DFT results

Formula; Symmetry; Case; Theory; Remark; Substitution energy E_sub [eV]
Ge5S7Se3; P3m1; Te substituting for Se (site 2 of 3), 1 in 12; r2SCAN+D3(BJ)-ATM; doubtful: it includes the strain energy of another functional's geometry; 0.62
RhB; P63/mmc; S substituting for B, 1 in 16; r2SCAN+rVV10; doubtful: it includes the strain energy of another functional's geometry; 2.85
wurtzite gallium arsenide; -; substitutional Al impurity at the Ga site, 1-in-24 replacement; DFT-LDA; doubtful: it includes the strain energy of another functional's geometry; -0.32
Hf3ZrC3N; R3m; Cl substituting for C (site 3 of 3), 1 in 12; AM05; doubtful: it includes the strain energy of another functional's geometry; 1.93
Ir3Te4Se4; P-1; substitutional Br impurity at the Se site (3-fold site), 1-in-12 replacement; GGA-PBEsol; -; 0.27
HfSn3O8; Pmmm; Ga substituting for Sn (site 2 of 3), 1 in 6; GGA-PBE; doubtful: it includes the strain energy of another functional's geometry; 1.23
Sn2Si3C4Ge; Cm; substitutional B impurity at the C site (site 4 of 4), 1-in-12 replacement; GGA-PBEsol; -; -0.36
CuGaI4; I-4; substitutional Sn impurity at the Ga site, 1-in-5 replacement; PET-OMat-S (machine-learned potential); -; 0.90